{"formula": "OH-terminated α-quartz SiO2(0001) with 9.7 OH nm⁻² as geminal silanols", "case": "In atom (bonded to 3 Cl, and to O of the surface) of intact adsorbed InCl3, adsorption density 0.70 nm⁻²", "xc": "r²SCAN+rVV10", "shortest bond length In-Cl [Å]": 2.31, "longest bond length In-Cl [Å]": 2.36, "bond length In-O (to the surface) [Å]": 2.21, "height above the adsorbate-free surface's top heavy atom [Å]": 2.0}
{"formula": "amorphous Ga-Zn oxide (Ga:Zn = 1:5)", "case": "O atom (bonded to 4 Zn; 3.04 Å from the defect) at an O vacancy holding two H (charge 0; as two H on metals; the missing O was bonded to 2 Ga and 1 Zn; nearest metals Ga at 1.8 Å, Zn at 2.0 Å, Ga at 2.8 Å, Zn at 3.2 Å and Zn at 3.3 Å)", "xc": "r²SCAN", "remark": "such values missed their lab check; a learned potential made the glass; includes a lasting rearrangement of the glass", "quadrupole coupling C_Q of ¹⁷O [MHz]": 1.64, "field-gradient asymmetry η": 0.19}
{"formula": "HfN", "sg": "Fm-3m, #225", "case": "tensile axis ∥ [111], all other σ_ij = 0", "xc": "RPBE", "remark": "not checked against measurements; in r2SCAN an instability sets in before the peak", "engineering tensile strain at the peak stress [%]": 42.5}
{"formula": "Si3H8* scission to SiH3SiHSiH3* + H* over Ni-terminated δ-phase Ni2Si (100) (lattice axes b < a < c) carrying 2.9 preadsorbed CH2CHCH2 per nm²", "case": "1.05 nm² surface supercell", "xc": "harmonic transition-state theory on rev-vdW-DF2", "remark": "this method missed its lab check on clean surfaces' barriers; the layer rearranges into a higher form than its reference, and a lower one may exist", "log10 of the reaction probability per collision from the gas (300 °C, if the layer doesn't block it)": 0.0}
{"formula": "3C-SiC", "sg": "F-43m, #216", "case": "point defect Ag_Si, 3C polytype, charge +1, spin 1, about C3v symmetry, nucleus: Si with 4 C at 1.85 to 1.88 Å, 1.85 Å from the atom with the most spin, mean of 6 alike", "xc": "DD-PBE0 on HSE06 geometries", "net spin on the atom (in its Voronoi cell) [electrons]": 0.012}
{"formula": "monoclinic HfO2", "sg": "P2_1/c, #14", "case": "Si_Hf–Nb_Hf pair, μ_tot(q = 0) = 1 μB, μ_tot(q = -1) = 2 μB, q = 0 in a metastable atomic configuration", "xc": "r²SCAN", "remark": "this method missed its lab check", "transition level above valence band (0/-1) [eV]": 3.59, "transition level below conduction band (0/-1) [eV]": 0.99}
{"formula": "the reaction SiHCl3* → SiHCl2* + Cl* on Si-terminated Mo3Si(110) precovered with 3.7 N(CH3)2 per nm²", "case": "1.35 nm² cell", "xc": "optB88-vdW//rev-vdW-DF2", "remark": "the same calculation in rev-vdW-DF2 missed its lab check on clean surfaces' barriers; the layer rearranges into a higher form than its reference, and a lower one may exist; the barrier may be too high, as the path starts above the reactants' lowest state; the search may have missed a lower arrangement of the layer; a lower path may have been missed; DFT didn't follow the whole path", "reverse activation barrier from the separately adsorbed products [eV]": 2.03}
{"formula": "alpha-quartz GeO2", "case": "Si_Ge–Al_Ge pair, charge -1, C1 symmetry, local vibrational mode: the highest of 11, mainly a stretch of O-Si", "xc": "r²SCAN", "remark": "its lab check passed, but had no case like this", "isotope shift of the harmonic wavenumber (³⁰Si in place of ²⁸Si at the defect's Si) [cm-1]": -9.8, "isotope shift of the harmonic wavenumber (¹⁸O in place of ¹⁶O at an O 1.59 Å from the defect's Si) [cm-1]": -36.8}
{"formula": "MgZnO2 (Pmc21) with Mo on 6.25% of the Zn sites (1.3×10²¹ cm⁻³)", "case": "ordered alloy, periodic array of neutral dopants, at the undoped r2SCAN lattice, site symmetry 1, no spin-orbit coupling", "xc": "r²SCAN", "remark": "not checked against measurements; another form is close in energy, and other methods may prefer it; dopant states pin the Fermi level, so the carrier count is an estimate", "mean energy of the second-lowest majority-spin Mo d level in the conduction band (above the valence band edge) [eV]": 4.16, "bottom of the second-lowest majority-spin Mo d level in the conduction band (above the valence band edge) [eV]": 3.95, "top of the second-lowest majority-spin Mo d level in the conduction band (above the valence band edge) [eV]": 4.30, "filling of the second-lowest majority-spin Mo d level in the conduction band [%]": 0.0, "share on Mo of the second-lowest majority-spin Mo d level in the conduction band [%]": 61}
{"formula": "Ru", "sg": "P6_3/mmc, #194", "case": "free-standing (11-20) nanofilm (thickness 0.68 nm), 5 layers of atoms, upper face decorated with ordered hydrogen adatoms (5 nm⁻²), J ∥ [0001], T = 300 K", "xc": "r²SCAN", "remark": "not checked against measurements; magnetic here, unlike the bulk, perhaps spuriously; functionals differ widely on its moments", "ballistic conductance per width (Fermi level shifted by -0.2 eV) [G₀/nm]": 8.54, "ballistic conductance per width (Fermi level shifted by -0.1 eV) [G₀/nm]": 8.14, "ballistic conductance per width (Fermi level shifted by +0.1 eV) [G₀/nm]": 7.30, "ballistic conductance per width (Fermi level shifted by +0.2 eV) [G₀/nm]": 7.38}
{"formula": "β-Ga2O3", "sg": "C2/m", "case": "Mg on Ga's site next to Zn on Ga's site, in its lowest form at each charge", "xc": "HSE06", "remark": "the supercell may bias an open shell's anisotropy; not checked against measurements", "change in formation energy at a hydrostatic volume change of -1.5% (charge -1, Fermi level at the valence band top) [meV]": 116, "change in formation energy at a hydrostatic volume change of +1.5% (charge -1, Fermi level at the valence band top) [meV]": -119, "change in formation energy at -2% biaxial strain in the (001) plane (charge -1, Fermi level at the valence band top) [meV]": 229, "change in formation energy at +2% biaxial strain in the (001) plane (charge -1, Fermi level at the valence band top) [meV]": -416, "change in formation energy at -1% strain under uniaxial stress along [100] (charge -1, Fermi level at the valence band top) [meV]": 49, "change in formation energy at +1% strain under uniaxial stress along [100] (charge -1, Fermi level at the valence band top) [meV]": -55}
{"formula": "ZnF2(110)", "case": "ligand transfer F* + NbCl5 → Cl* + NbFCl4, which hands Cl to a top Zn atom (originally bonded to 5 F), surface unit cell of 1.65 nm²", "xc": "rev-vdW-DF2//r²SCAN+rVV10", "remark": "not checked against measurements; the product has a lower form", "reaction energy (from the most strongly bound state found to the separated products) [eV]": 1.61}